Calculated properties

According to r²SCAN, on the structure from r²SCAN, Cs₁₁Lu₅W₁₂O₄₉ (R3m) has a high-frequency dielectric constant calculated with r2SCAN of 2.91. At the r²SCAN, on the structure from HSE06+D3 level, SbAsO₃ (Pbca) shows a high-frequency dielectric constant calculated with r2SCAN of 4.28. At the r²SCAN, on the structure from r²SCAN+rVV10 level, Na₂TiSe₃ (C2/m) shows a high-frequency dielectric constant calculated with r2SCAN of 9.16.